transition-state theory on r²SCAN+rVV10 (no better than guessing on published processes) run on bare W(110) versus amorphous HfO2 with 6.7 OH per nm², initial uptake of tris(methylcyclopentadienyl)yttrium with no inhibitor, precursor at 10 Pa (remark: this method missed its lab check on sticking probabilities; first steps on ideal surfaces, not a film's selectivity; one patch of a glass that a learned potential made; this approach missed its lab check on selectivity; uptake on W(110) may be too high) finished: decadic logarithm of the uptake rate ratio r(W(110))/r(HfO2) at 150 °C = 0.0, decadic logarithm of the uptake rate ratio r(W(110))/r(HfO2) at 250 °C = 0.0, decadic logarithm of the uptake rate ratio r(W(110))/r(HfO2) at 350 °C = 0.0